Computed values

Task: estimate the MACE-MPA-0 (machine-learned potential) result for the (0 1 0) surface of C3 Ge2 Si1 (space group Cm, No. 8) (thickness t = 8.0 Å).
Answer: specific surface energy 0.9 J/m2

Q: What does PBE give for the (100) surface of Ca2Bi (space group I4/mmm) (12.1 Å film)?
A: The specific surface energy is 0.6 J/m2.